First-principles data

MgAgAl4 (C2/m, no. 12) | r²SCAN | interband ε2 (0.5 eV) 136 | interband ε2 (0.75 eV) 66 | interband ε2 (1 eV) 40 | interband ε2 (1.25 eV) 31 | interband ε2 (1.5 eV) 32 | interband ε2 (2 eV) 29
LaRu2Sb2 (P4/nmm, no. 129) | r²SCAN | interband ε2 (0.5 eV) 52 | interband ε2 (0.75 eV) 40 | interband ε2 (1 eV) 27 | interband ε2 (1.25 eV) 20 | interband ε2 (1.5 eV) 20 | interband ε2 (2 eV) 16